Calculated properties

We ran rev-vdW-DF2 on Ir(CH2CHCH2)(CO)2 adsorbed on Ir(100) and found that its shortest iridium-iridium bond from adsorbate to surface is 2.69 Å, its shortest interfacial C–Ir bond, adsorbate C to surface Ir is 1.98 Å, its longest carbon-carbon bond length in the adsorbate is 1.49 Å, its longest Ir–C bond in the adsorbed species is 2.10 Å and its longest C–O bond in the adsorbed species is 1.18 Å.